{"formula": "Ba2V3O9", "sg": "P21", "xc": "DFT-r2SCAN", "computed electronic band gap [eV]": 0.80}
{"formula": "ordered Ge0.5Sn0.5VC", "sg": "P3m1", "case": "lattice fixed to that of GeSi2C2Sn", "xc": "DFT-PBEsol", "computed electronic band gap [eV]": 0.00}
{"formula": "rhombohedral LaCoO3", "xc": "DFT-r2SCAN", "computed electronic band gap [eV]": 0.49, "experimental value": "band gap = 0.3 eV"}
{"formula": "Hf2PtS4Se2", "sg": "C2/m", "xc": "DD-RSH-CAM+SOC", "computed electronic band gap [eV]": 1.20}
{"formula": "La6Cu3Ni", "sg": "Amm2", "xc": "AM05", "computed electronic band gap [eV]": 0.00}
{"formula": "Sc3In3GaN7", "sg": "R3m", "case": "(0001) biaxial strain, ε = +1%", "xc": "MS-B86bl", "computed electronic band gap [eV]": 0.95}
{"formula": "ordered In0.4Al0.6As0.6P0.4", "sg": "R3m", "case": "under 1.5 GPa", "xc": "DFT-PBEsol", "computed electronic band gap [eV]": 1.35}
{"formula": "Mo3Pt2Cu3", "sg": "P-4m2", "xc": "r2SCAN+SOC", "computed electronic band gap [eV]": 0.00}
{"formula": "rhombohedral graphite (C)", "sg": "R-3m", "case": "under 2 GPa", "xc": "optB88-vdW", "computed electronic band gap [eV]": 0.00, "experimental value": "C (adamantine) at ambient pressure: band gap = 5.6 eV (300 K)"}
{"formula": "RbLi2BiBr6", "sg": "R-3", "xc": "DFT-PBEsol", "computed electronic band gap [eV]": 3.30}
{"formula": "Pb3SnS2Se2", "sg": "Cmmm", "case": "under 2 GPa", "xc": "DFT-HSE06", "computed electronic band gap [eV]": 0.00}
{"formula": "ordered In1.5Al0.5S3", "sg": "Cm", "xc": "DD-RSH-CAM", "computed electronic band gap [eV]": 2.18}